Computed values

## orthorhombic Ti₂Ru₇ (Fmmm), +1% uniaxial strain along [001]
HSE12s results
D(E) averaged from about 0.2 eV below to about 0.2 eV above EF: 0.803 states/eV per atom
E(ε) − E(0): 0.999 meV/atom
uniaxial stress (+ tensile, − compressive): 2.065 GPa

## trigonal RuRhCo (P3m1)
DFT (r2SCAN) results
D(E) averaged from about 0.2 eV below to about 0.2 eV above EF: 0.877 states/eV per atom
degree of spin polarisation around EF: -8.65 %
maximum local spin moment: 2.132 Bohr magnetons

## rhombohedral Cr₂InTaO₆ (R3)
PBEsol+SOC results
D(E) averaged from about 0.2 eV below to about 0.2 eV above EF: 0.384 states/eV per atom
maximum local spin moment: 3.663 Bohr magnetons
maximum absolute m_orb over all atomic sites: 0.051 Bohr magnetons

## tetragonal Fe₃GaCd₂ (P4/mmm)
DFT-LDA results
remark: doubtful: it relaxed to a cell whose proportions differ from the given one's by over 8%
D(E) averaged from about 0.2 eV below to about 0.2 eV above EF: 0.932 states/eV per atom
degree of spin polarisation around EF: -67.94 %
maximum local spin moment: 2.469 Bohr magnetons
MAE (positive for easy axis): 0.000 meV/atom
volumetric magnetocrystalline anisotropy Kmc (positive for easy axis, negative for easy plane): -0.006 MJ/m³
local orbital moment on the most magnetic species: 0.076 Bohr magnetons

## trigonal BaHfPd₂Sb₂ (P-3m1)
vdW-DF-cx results
D(E) averaged from about 0.2 eV below to about 0.2 eV above EF: 0.360 states/eV per atom

## Co5Pd (P-3m1)
BLYP results
D(E) averaged from about 0.2 eV below to about 0.2 eV above EF: 1.087 states/eV per atom
degree of spin polarisation around EF: -72.53 %
maximum local spin moment: 1.800 Bohr magnetons

## Zr2Ru6C (Fm-3m)
AM05 results
D(E) averaged from about 0.2 eV below to about 0.2 eV above EF: 0.970 states/eV per atom

## tetragonal Ta₂Mn₄GeSi (P4/mmm)
hybrid DFT (HSE06) results
remark: doubtful: it relaxed to a cell whose proportions differ from the given one's by over 8%
D(E) averaged from about 0.2 eV below to about 0.2 eV above EF: 0.301 states/eV per atom
degree of spin polarisation around EF: 12.93 %
arithmetic mean of the Voigt and Reuss shear moduli: 58.06 GPa
E_VRH: 148.1 GPa
elastic constant C11: 181.9 GPa
elastic constant C12: 62.71 GPa

## Cu4Pd3Sn3 (P3m1)
LAK results
remark: doubtful
D(E) averaged from about 0.2 eV below to about 0.2 eV above EF: 0.442 states/eV per atom

## MgSn2HgSe4 (P2/m)
MS-B86bl results
D(E) averaged from about 0.2 eV below to about 0.2 eV above EF: 0.219 states/eV per atom

## rhombohedral Ba₂IrAu (R3m), +2.4% biaxial strain in the (0001) plane
DFT (PBEsol) results
remark: doubtful: the average over energy may be far from the value at the Fermi level itself, and can even change the other way
D(E) averaged from about 0.2 eV below to about 0.2 eV above EF: 0.671 states/eV per atom

## tetragonal AuHg₄ (I4/mmm)
HSE12s results
D(E) averaged from about 0.2 eV below to about 0.2 eV above EF: 0.350 states/eV per atom

## rhombohedral RbIrF₆ (R-3m), on the lattice of KIrF6
DFT (PBEsol) results
D(E) averaged from about 0.2 eV below to about 0.2 eV above EF: 0.895 states/eV per atom
degree of spin polarisation around EF: -100 %
maximum local spin moment: 1.226 Bohr magnetons

## TiMoCr2N4 (Pmm2), at 4.5 GPa
DFT (PBEsol) results
D(E) averaged from about 0.2 eV below to about 0.2 eV above EF: 0.483 states/eV per atom
degree of spin polarisation around EF: -27.60 %
maximum local spin moment: 1.928 Bohr magnetons

## tetragonal BaCuTe₂ (P4/nmm), +0.5% biaxial strain in the (001) plane
v2-sregTM results
D(E) averaged from about 0.2 eV below to about 0.2 eV above EF: 0.243 states/eV per atom

## Sr2CoO3H (Immm)
rVV10+U results
D(E) averaged from about 0.2 eV below to about 0.2 eV above EF: 0.103 states/eV per atom
degree of spin polarisation around EF: 100 %
maximum local spin moment: 2.173 Bohr magnetons

## orthorhombic NdTe₃ (Cmcm)
BEEF-vdW results
D(E) averaged from about 0.2 eV below to about 0.2 eV above EF: 0.811 states/eV per atom
degree of spin polarisation around EF: 59.50 %
maximum local spin moment: 3.070 Bohr magnetons

## tetragonal Co₂PdSi₂ (P4/mbm), +1.2% biaxial strain in the (100) plane
DFT (r2SCAN) results
D(E) averaged from about 0.2 eV below to about 0.2 eV above EF: 0.527 states/eV per atom
E(ε) − E(0): 3.942 meV/atom
direction-averaged in-plane stress σip (positive for tension): 4.482 GPa

## orthorhombic Sc₄O (Cmce), +2.4% shear strain between [001] and [010]
optPBE-vdW results
D(E) averaged from about 0.2 eV below to about 0.2 eV above EF: 1.678 states/eV per atom

## hexagonal WRu₅ (P-62m), on the lattice of WAu5
DFT (PBEsol) results
D(E) averaged from about 0.2 eV below to about 0.2 eV above EF: 1.140 states/eV per atom

## tetragonal PdTl₆ (P4/mmm), on the lattice of PdIn6
hybrid DFT (HSE06) results
D(E) averaged from about 0.2 eV below to about 0.2 eV above EF: 0.368 states/eV per atom

## monoclinic Re₂MoTe₆ (C2/m), at 6 GPa
optB88-vdW results
D(E) averaged from about 0.2 eV below to about 0.2 eV above EF: 0.501 states/eV per atom

## monoclinic Pt₇In₃ (C2/m), at 5 GPa
DFT (PBEsol) results
D(E) averaged from about 0.2 eV below to about 0.2 eV above EF: 0.534 states/eV per atom

## Ni5Al3 (P3m1)
DFT (PBEsol) results
D(E) averaged from about 0.2 eV below to about 0.2 eV above EF: 0.992 states/eV per atom
degree of spin polarisation around EF: -49.68 %
arithmetic mean of the Voigt and Reuss shear moduli: 57.21 GPa
E_VRH: 153.2 GPa
elastic constant C11: 227.0 GPa
elastic constant C12: 126.1 GPa
expt.: Ni5Al3 (Cmmm): Young's modulus = 196 GPa